Computed values

NbAu3 (#225)
functional: DFT-PBE
mass density: 15.98 g/cm^3
average nearest-neighbor distance ⟨d_NN⟩: 2.847 Å
lattice constant a: 6.575 Å
average bond length from Nb to its 8 closest atoms: 2.847 Å
average bond length from Au to its 8 closest atoms: 2.847 Å

Nb3Co3Ni5 (#8)
functional: DFT-PBE
mass density: 9.032 g/cm^3
average nearest-neighbor distance ⟨d_NN⟩: 2.555 Å
lattice constant a: 8.262 Å
b lattice parameter: 3.647 Å
c-axis length: 9.469 Å
angle β between the conventional lattice vectors a and c: 105.1 deg

Sn2PtSe6 (R-3)
functional: PBE+D3(BJ)
mass density: 7.048 g/cm^3
average nearest-neighbor distance ⟨d_NN⟩: 2.571 Å
lattice constant a: 6.602 Å
c-axis length: 16.97 Å
average bond length from Pt to its 6 closest atoms: 2.526 Å
average bond length from Sn to its 6 closest atoms: 2.730 Å

Ga3PN2 (#36)
functional: DFT-PBE
mass density: 5.193 g/cm^3
average nearest-neighbor distance ⟨d_NN⟩: 2.053 Å
lattice constant a: 10.33 Å
b lattice parameter: 5.933 Å
c-axis length: 5.595 Å
average bond length from P to its 4 closest atoms: 2.346 Å

tetragonal calcium titanium oxide perovskite
functional: DFT-PBE
mass density: 3.946 g/cm^3
average nearest-neighbor distance ⟨d_NN⟩: 2.057 Å
lattice constant a: 5.407 Å
c-axis length: 7.825 Å
average bond length from Ca to its 12 closest atoms: 2.738 Å
experiment: a = 5.498, c = 7.783 Å (tetragonal I4/mcm, high-temperature phase, above 1498 K transition); CaTiO3 (orthorhombic perovskite, Pnma): density 4.03 g/cm³

Sn5SiGe6 (#157)
functional: DFT-PBEsol
mass density: 5.392 g/cm^3
average nearest-neighbor distance ⟨d_NN⟩: 2.539 Å
lattice constant a: 7.339 Å
c-axis length: 6.980 Å
average bond length from Si to its 4 closest atoms: 2.418 Å
average bond length from Sn to its 4 closest atoms: 2.643 Å

Zr6FeS2 (#189)
functional: DFT (r2SCAN)
mass density: 6.734 g/cm^3
average nearest-neighbor distance ⟨d_NN⟩: 2.694 Å
lattice constant a: 7.356 Å
c-axis length: 3.512 Å
average bond length from S to its 9 closest atoms: 2.816 Å

TeSe7 (#221)
functional: DFT-PBEsol
mass density: 6.176 g/cm^3
average nearest-neighbor distance ⟨d_NN⟩: 2.838 Å
lattice constant a: 5.677 Å
average bond length from Te to its 6 closest atoms: 2.838 Å
average bond length from Se to its 6 closest atoms: 2.838 Å

ordered BiI0.5Br0.5 (#12)
functional: r2SCAN+D3(BJ)
mass density: 6.745 g/cm^3
average nearest-neighbor distance ⟨d_NN⟩: 2.995 Å
lattice constant a: 13.95 Å
b lattice parameter: 4.310 Å
c-axis length: 10.70 Å
angle β between the conventional lattice vectors a and c: 107.0 deg

Sb8S6TeSe5 (#6)
functional: r2SCAN+D3(BJ)
mass density: 5.288 g/cm^3
average nearest-neighbor distance ⟨d_NN⟩: 2.586 Å
lattice constant a: 11.39 Å
b lattice parameter: 3.933 Å
c-axis length: 11.83 Å
angle β between the conventional lattice vectors a and c: 90.31 deg

C15 ZrZn2 (#227)
functional: DFT-PBE
mass density: 7.273 g/cm^3
average nearest-neighbor distance ⟨d_NN⟩: 2.767 Å
lattice constant a: 7.401 Å
average bond length from Zn to its 6 closest atoms: 2.617 Å
experiment: density 7.16 g/cm³ (cubic), a = 7.394 Å (MgCu2 type (C15))

ordered Mg0.75Cd0.25O (#215)
functional: DFT-PBEsol
mass density: 4.013 g/cm^3
average nearest-neighbor distance ⟨d_NN⟩: 2.011 Å
lattice constant a: 4.690 Å
average bond length from Cd to its 4 closest atoms: 2.175 Å
average bond length from Mg to its 4 closest atoms: 1.987 Å

NaGaSiGeO6 (C2)
functional: DFT-PBEsol
mass density: 4.355 g/cm^3
average nearest-neighbor distance ⟨d_NN⟩: 1.770 Å
lattice constant a: 9.790 Å
b lattice parameter: 8.776 Å
c-axis length: 5.391 Å
angle β between the conventional lattice vectors a and c: 107.6 deg

HfZrBr2Cl6 (#1)
functional: PBE+D3(BJ)
mass density: 3.707 g/cm^3
average nearest-neighbor distance ⟨d_NN⟩: 2.418 Å
lattice constant a: 6.283 Å
b lattice parameter: 6.439 Å
c-axis length: 7.500 Å
average Cl nearest-neighbor distance: 2.407 Å

HfSnSiGeO8 (#8)
functional: DFT-PBE
mass density: 6.075 g/cm^3
average nearest-neighbor distance ⟨d_NN⟩: 1.880 Å
lattice constant a: 10.53 Å
b lattice parameter: 3.856 Å
c-axis length: 7.585 Å
angle β between the conventional lattice vectors a and c: 111.1 deg

TaNb3P3N (Pm)
functional: DFT (r2SCAN)
mass density: 8.009 g/cm^3
average nearest-neighbor distance ⟨d_NN⟩: 2.415 Å
lattice constant a: 5.627 Å
b lattice parameter: 3.242 Å
c-axis length: 6.440 Å
angle β between the conventional lattice vectors a and c: 90.11 deg